First-principles data

compound & case & theory & remark & average length of the bonds undergoing the stretching vibration [Å] \\
\hline
amorphous SiO2 with 4.1 OH per nm² & band of the Si-O stretch of OH bonded to Si (the lower in wavenumber of 2 such; one mode per cell) at the reacting site before the step O-H* + O-Hf(NEtMe)3* → (O)2Hf(NEtMe)2* + HNEtMe (earlier: Hf(NEtMe)4 binds at O-H and loses NEtMe as HNEtMe), 1.5 nm² cell & DFT-PBEsol & one small patch, and a learned potential made the glass & 1.642 \\